crystal  space group  system  theory  remark  result
rhombohedral Al4C3  -  -1.5% uniaxial strain along [1-100]  r2SCAN  -  energy relative to the unstrained cell 2.490 meV/atom; uniaxial stress, positive in tension -4.701 GPa
La6AsP3Se2  C2  +2.4% biaxial strain in the (100) plane  PET-OMat-S (machine-learned potential)  -  energy relative to the unstrained cell 9.960 meV/atom; mean in-plane stress, positive in tension 2.341 GPa
ordered AgScS1.5Se0.5  C2  +1% biaxial strain in the (001) plane  r2SCAN  -  energy relative to the unstrained cell 0.684 meV/atom; mean in-plane stress, positive in tension 0.445 GPa
ordered LiTa0.5Nb0.5O3  Amm2  +1% biaxial strain in the (001) plane, other dimensions held  AM05  -  energy relative to the unstrained cell 1.379 meV/atom; mean in-plane stress, positive in tension 1.860 GPa
tetragonal zircon BiVO4  I41/amd  +1.6% biaxial strain in the (001) plane, other dimensions held  LDA  -  energy relative to the unstrained cell 5.433 meV/atom; mean in-plane stress, positive in tension 3.677 GPa
In2GaAlP3Sb  Cm  +2% biaxial strain in the (001) plane, other dimensions held  PBEsol  -  energy relative to the unstrained cell 8.718 meV/atom; mean in-plane stress, positive in tension 2.704 GPa
ordered Mg0.5Cd0.25Zn0.25O  R3m  +3% uniaxial strain along [0001], other dimensions held  PBEsol  -  energy relative to the unstrained cell 7.925 meV/atom; uniaxial stress, positive in tension 8.676 GPa
AgVF6  C2/m  +1% uniaxial strain along [010]  PBEsol  -  energy relative to the unstrained cell 0.042 meV/atom; uniaxial stress, positive in tension 0.099 GPa
ordered Cd0.25Hg0.25Zn0.5S  P-42m  +3.6% shear strain between [110] and [001]  Stillinger-Weber (force field)  -  energy relative to the unstrained cell 2.451 meV/atom; shear stress 1.027 GPa
sphalerite ZnSe  -  +1.5% uniaxial strain along [110]  CHGNet 0.3.0 (machine-learned potential)  -  energy relative to the unstrained cell 0.682 meV/atom; uniaxial stress, positive in tension 0.541 GPa
AlB2-type HfB2  P6/mmm  +1.5% biaxial strain in the (10-10) plane  PET-MAD-S 1.6 (machine-learned potential)  -  energy relative to the unstrained cell 6.540 meV/atom; mean in-plane stress, positive in tension 6.856 GPa
SrCu2O2  I41/amd  +1% uniaxial strain along [001]  rigid-ion Morse (force field)  doubtful: it relaxed to a cell whose proportions differ from the given one's by over 8%  energy relative to the unstrained cell 0.678 meV/atom; uniaxial stress, positive in tension 1.569 GPa